transition-state theory on HSE06-D3(BJ)//r2SCAN+rVV10 predicts that the reaction O-H* + Ru(EtCp)2 → O-Ru(EtCp)* + EtCpH (Ru(EtCp)2 = bis(ethylcyclopentadienyl)ruthenium) on amorphous SiO₂ with a methylated surface, used as a model of SiOCH, having 2.8 Si-CH₃ and 1.4 OH per square nanometer (1.45 nm² cell, gas at 10 Pa) (remark: r2SCAN+rVV10 missed its lab check on sticking probabilities; a higher saddle may lie on the way; one patch of a glass that a learned potential made; the product can fall back, so it assumes a further step that takes 1 s; the slab may have a lower form) has a base-10 logarithm of the per-site net rate in s⁻¹ at 150 °C, assuming no competing reactions of -18.7, a base-10 logarithm of the per-site net rate in s⁻¹ at 250 °C, assuming no competing reactions of -14.3, a base-10 logarithm of the per-site net rate in s⁻¹ at 350 °C, assuming no competing reactions of -11.4 and a base-10 logarithm of the per-site net rate in s⁻¹ at 450 °C, assuming no competing reactions of -9.6.
transition-state theory on rev-vdW-DF2//r2SCAN+rVV10 predicts that the reaction N-H* + AlMe2(OiPr) → N-AlMe(OiPr)* + CH4 (AlMe2(OiPr) = isopropoxodimethylaluminium) on amorphous Si₃N₄, surface groups: 4.3 NH₂/nm² + 4.3 NH/nm² (1.16 nm² cell, gas at 10 Pa) (remark: this method missed its lab check on sticking probabilities; its edge-sharing tetrahedra may be unusually reactive; one patch of a glass that a learned potential made; the slab has a lower form; with estimated vibrations) has a base-10 logarithm of the per-site net rate in s⁻¹ at 150 °C, assuming no competing reactions of -1.3, a base-10 logarithm of the per-site net rate in s⁻¹ at 250 °C, assuming no competing reactions of 1.1, a base-10 logarithm of the per-site net rate in s⁻¹ at 350 °C, assuming no competing reactions of 0.6 and a base-10 logarithm of the per-site net rate in s⁻¹ at 450 °C, assuming no competing reactions of 0.1.